Computed values

| compound | space group | case | functional | remark | result |
|---|---|---|---|---|---|
| monoclinic Mo2W2Se7S | Cm | uniaxial strain ε = -0.5% along [001] | r²SCAN+D3(BJ) | - | elastic strain energy 0.301 meV/atom; axial stress under uniaxial loading (tensile positive) -0.957 GPa |
| LaY2NC2 | P-3m1 | -1% biaxial strain in the (0001) plane | PET-OMAD-S (machine-learned potential) | - | elastic strain energy 2.481 meV/atom; direction-averaged in-plane stress σip (positive for tension) -2.289 GPa |
| MnAu2Ga | Fm-3m | +1.2% uniaxial strain along [110] | HISS | doubtful: the k-mesh, or the interpolation on it, may be too coarse | elastic strain energy -0.340 meV/atom; axial stress under uniaxial loading (tensile positive) -0.322 GPa |
| tetragonal Zn4SeS2Te | I-4 | +2% biaxial strain parallel to (100), zero out-of-plane strain | PET-MAD-S 1.6 (machine-learned potential) | - | elastic strain energy 7.611 meV/atom; direction-averaged in-plane stress σip (positive for tension) 2.567 GPa |
| monoclinic RbAsS2 | Cc | +2% biaxial strain parallel to (010), zero out-of-plane strain | SCAN+rVV10 | - | elastic strain energy 3.290 meV/atom; direction-averaged in-plane stress σip (positive for tension) 0.878 GPa |
| tetragonal Sc2InN3 (scandium indium nitride) | I4/mmm | under biaxial strain of +2.25% in the (001) plane | r2SCAN | - | elastic strain energy 12.78 meV/atom; direction-averaged in-plane stress σip (positive for tension) 7.512 GPa |
| MoP | P-6m2 | +3% biaxial strain in the (11-20) plane, other dimensions held | PET-OMat-S (machine-learned potential) | - | elastic strain energy 42.42 meV/atom; direction-averaged in-plane stress σip (positive for tension) 14.54 GPa |
| Na3WO3F3 | R3 | -1.2% uniaxial strain along [0001] | r2SCAN | - | elastic strain energy 0.336 meV/atom; axial stress under uniaxial loading (tensile positive) -0.677 GPa |